Calculated properties

Q: What does r2SCAN meta-GGA give for a neutral silicon vacancy defect (Vac_Si) (site 8 of 9) in ordered Ge2.5Si4.5C (space group Pm, No. 6) (relative to the pure elements, supercell of 32 atoms)?
A: The formation energy is 1.46 eV.

Q: What does r²SCAN+rVV10 give for a neutral oxygen vacancy defect (Vac_O) in Ca3CoMnO6 (space group R-3c, No. 167) (relative to the pure elements, supercell of 44 atoms) (remark: doubtful: it includes the strain energy of another functional's geometry)?
A: The formation energy is 2.71 eV.

Q: What does r2SCAN meta-GGA give for a neutral nitrogen vacancy defect (Vac_N) (next to 4 Ga) in Ga5AlN6 (space group C222, No. 21) (relative to the pure elements, supercell of 24 atoms)?
A: The formation energy is 4.02 eV.

Q: What does r2SCAN meta-GGA give for a neutral Al vacancy (next to 3 Ga, 2 Ge and 5 W) in W3GaAl3Ge2 (space group C2) (27-atom cell, from the pure elements)?
A: The formation energy is 2.88 eV.

Task: estimate the r2SCAN meta-GGA result for a neutral Ni-on-Zr antisite in ZrNi3Ge2Si2 (space group Pm) (32-atom cell, from the pure elements).
Answer: formation energy 2.36 eV

Task: estimate the r2SCAN meta-GGA result for a neutral Al-on-P antisite (site 2 of 2) in GaAl5N4P2 (space group Cm) (24-atom cell, from the pure elements).
Answer: formation energy 4.37 eV

Task: estimate the HSE06 hybrid DFT result for a neutral selenium vacancy defect (Vac_Se) in a sheet of SiSbSe3 (relative to the pure elements, supercell of 30 atoms) (remark: doubtful: it includes the strain energy of another functional's geometry).
Answer: formation energy 1.93 eV

Q: What does DFT (PBEsol) give for a neutral sulfur-on-carbon antisite (S_C) in MgSc4C2S (space group P-6m2, No. 187) (relative to the pure elements, supercell of 32 atoms)?
A: The formation energy is -2.48 eV.

Task: estimate the MS0 result for a neutral zirconium-on-palladium antisite (Zr_Pd) in Zr2PdS4 (space group I41/amd, No. 141) (relative to the pure elements, supercell of 28 atoms) (remark: doubtful: it includes the strain energy of another functional's geometry).
Answer: formation energy -0.79 eV

Q: What does DFT (PBEsol) give for a neutral silicon-on-gallium antisite (Si_Ga) in PtGaSi (space group P4/nmm, No. 129) (relative to the pure elements, supercell of 24 atoms)?
A: The formation energy is 0.10 eV.

Task: estimate the MACE-MPA-0 (machine-learned potential) result for a neutral iridium-on-rhodium antisite (Ir_Rh) in FeIrRhPd (space group P4mm, No. 99) (relative to the pure elements, supercell of 32 atoms).
Answer: formation energy 0.10 eV

Task: estimate the HSE06 hybrid DFT result for a neutral tin-on-germanium antisite (Sn_Ge) in SnGeTe3 (space group P-31m, No. 162) (relative to the pure elements, supercell of 30 atoms) (remark: doubtful: it includes the strain energy of another functional's geometry).
Answer: formation energy 0.06 eV

Task: estimate the rVV10 result for a neutral antimony vacancy defect (Vac_Sb) (site 4 of 4) in Sb4Te2Se (space group C2/m, No. 12) (relative to the pure elements, supercell of 42 atoms).
Answer: formation energy 1.53 eV

Q: What does r2SCAN meta-GGA give for a neutral lanthanum-on-yttrium antisite (La_Y) (site 4 of 5) in LaY14Zr (space group P4/mmm, No. 123) (relative to the pure elements, supercell of 32 atoms)?
A: The formation energy is -0.01 eV.

Q: What does PET-MAD-S 1.6 (machine-learned potential) give for a neutral antimony-on-platinum antisite (Sb_Pt) in PtSiSb (space group Pbca, No. 61) (relative to the pure elements, supercell of 24 atoms)?
A: The formation energy is 3.82 eV.

Task: estimate the r2SCAN meta-GGA result for a neutral lanthanum self-interstitial (La_i) in LaPd7 (space group Fm-3m, No. 225) (Pd-rich limit, 32-atom supercell) (remark: doubtful).
Answer: formation energy 5.50 eV

Task: estimate the PET-OMAD-S (machine-learned potential) result for a neutral S vacancy in Sc2CS (space group R-3m) (28-atom cell, from the pure elements).
Answer: formation energy 3.90 eV

Task: estimate the r²SCAN+SOC result for a neutral gold-on-zinc antisite (Au_Zn) in Pd2AuZn (space group P4/mmm, No. 123) (relative to the pure elements, supercell of 32 atoms) (remark: doubtful: it includes the strain energy of another functional's geometry).
Answer: formation energy 1.21 eV

Task: estimate the PET-OMat-S (machine-learned potential) result for a neutral N vacancy (next to 4 Ti and 2 Zr) in HfZr3Ti4N4 (space group Pm) (24-atom cell, from the pure elements).
Answer: formation energy 4.14 eV

Task: estimate the DFT (PBEsol) result for a neutral tantalum-on-platinum antisite (Ta_Pt) in Ta4Pt (space group I4/m, No. 87) (Ta-rich limit, 25-atom supercell).
Answer: formation energy -0.26 eV

Task: estimate the r2SCAN meta-GGA result for a neutral oxygen vacancy defect (Vac_O) (site 3 of 3) in Li5NbO5 (space group C2/c, No. 15) (relative to the pure elements, supercell of 44 atoms).
Answer: formation energy 6.52 eV

Q: What does PET-OMat-S (machine-learned potential) give for a neutral arsenic vacancy defect (Vac_As) in NpAsSe (space group P4/nmm, No. 129) (relative to the pure elements, supercell of 24 atoms)?
A: The formation energy is 1.42 eV.

Q: What does HSE06 hybrid DFT give for a neutral phosphorus vacancy defect (Vac_P) (site 2 of 3) in Ga6NP5 (space group C222, No. 21) (relative to the pure elements, supercell of 24 atoms) (remark: doubtful: it includes the strain energy of another functional's geometry)?
A: The formation energy is 3.24 eV.

Q: What does SevenNet-0 (machine-learned potential) give for a neutral Hf-on-Zr antisite in HfZrCTe (space group P-3m1) (32-atom cell, from the pure elements)?
A: The formation energy is -0.01 eV.